Simulation summary

When boundary diffusion of Au in fcc Rh along the Σ11 (113)[1-10] symmetric tilt boundary is calculated with DFT (PBEsol) (remark: the same calculation in r2SCAN missed its lab check), the vacancy-mediated migration barrier of substitutional Au on Rh sites along [1-10], as an Au–vacancy pair is 1.24 eV and the vacancy-mediated migration barrier of substitutional Au on Rh sites along [33-2], as an Au–vacancy pair is 2.16 eV.